According to DFT (r2SCAN), SrMgBe2F8 (C2/m) has a heat of formation of -3.77 eV/atom. At the DFT (r2SCAN) level, the 193Ir nuclear gamma resonance (NGR) spectrum of Ga2 Ir2 Mg1 Mn1 Ti2 (P-4m2) shows an average Mössbauer isomer shift (IS) referenced to iridium metal of 0.65 mm/s. According to r²SCAN+U, spinel CoFe2O4 (Fd-3m) has a heat of formation of -1.59 eV/atom. Measurements on CoFe2O4 (Fd-3m) find a formation enthalpy of -1089 kJ/mol, or -1.6119 eV/atom (298 K). According to r²SCAN+rVV10, SnSe (tin monoselenide) (P2₁/m) has a distance between the nearest tin and selenium atoms of 2.75 angstrom. At the DFT (r2SCAN) level, Ga1 Ti2 Zn1 (P4/mmm) shows a d ln M/d ln V of 0.83 and a bulk modulus of 117 GPa. According to DFT (r2SCAN), Ag2 La2 O2 Se1 Te1 (P4mm) has a modulus of rigidity (G) of 34.4 GPa, an elastic modulus of 88.9 GPa, a Poisson ratio (ν) of 0.29, a D_calc of 7.16 g/cc, a bulk modulus of 68.6 GPa and a universal anisotropy index A^U of 0.33. According to DFT (r2SCAN), Co1 Nb1 Ru1 (P6₃/mmc) has a d ln M/d ln V of 6.09 and a bulk modulus of 248 GPa. According to DFT (r2SCAN), Ca2 Ga1 In3 Zn4 (P-4m2) has a bare Drude plasma energy of 6.10 eV, a lowest of the three principal unscreened plasma energies of 5.54 eV, a lowest plasmon energy ħω_pl of 11.88 eV, a plasmonic FOM (−Re ε/Im ε) at 633 nm of 0.10, a solar absorptivity of the opaque material of 36 % and a VLT (10 nm film) of 21 %. At the r²SCAN+rVV10 level, Cs3 Pu1 Sc2 Te6 (C2/m) shows a magnetic moment of 0.00 μ_B/atom. At the r²SCAN+rVV10 level, Br8 Cs1 Li1 Tl2 (R32) shows a heat of formation of -1.00 eV/atom. At the DFT (r2SCAN) level, Ba1 Mg3 O14 P4 (P2₁/c) shows a heat of formation of -2.84 eV/atom. At the DFT (r2SCAN) level, Mg3 O8 Ta2 (C2/c) shows an elastic tensor component C44 of 64.0 GPa, an elastic tensor component C55 of 60.4 GPa, an elastic tensor component C66 of 54.8 GPa, an elastic tensor component C15 of -14.7 GPa, an elastic tensor component C25 of 11.4 GPa and an elastic tensor component C35 of -13.2 GPa. At the DFT (r2SCAN) level, Au2 Sc1 Zr1 (P4/mmm) shows a bare Drude plasma energy of 4.22 eV, a lowest of the three principal unscreened plasma energies of 3.97 eV, a lowest plasmon energy ħω_pl of 12.44 eV, a plasmonic FOM (−Re ε/Im ε) at 633 nm of 0.53, a solar absorptivity of the opaque material of 41 % and a VLT (10 nm film) of 52 %. At the DFT (r2SCAN) level, Mn1 Pd1 Se4 Ti1 (Cm) shows a mean Bader charge on manganese atoms of 1.13 e, a mean Bader charge on palladium atoms of 0.19 e, a mean Bader charge on titanium atoms of 1.67 e and a mean Bader charge on selenium atoms of -0.75 e. According to GW (G₀W₀@r²SCAN), Mg1 Nb2 O4 (Pbcm) has a theoretical electronic band gap of 2.10 eV. At the DFT (r2SCAN) level, Pd8AgTe2 (C2/m) shows a CIELAB lightness of 81, a CIE 1976 a* coordinate of 1, a b* coordinate in CIELAB colour space of 2 and a chroma (C*ab) of 2.